Computed values

Within HISS, CaCd2ZnS4 (R3m, No. 160) is found to have a computed VBM–CBM gap of 2.91 eV.
Within r2SCAN meta-GGA, Cd5ZnS4Se2 (Pmm2) is found to have a computed VBM–CBM gap of 1.37 eV.
ordered Rb0.5K0.5CaP (P4mm, No. 99) was studied in DFT (PBEsol), where its computed VBM–CBM gap equals 1.57 eV.
ordered GeS0.125Se0.375Te0.5 (R-3m, No. 166) was studied in rev-vdW-DF2, where its computed VBM–CBM gap equals 0.32 eV.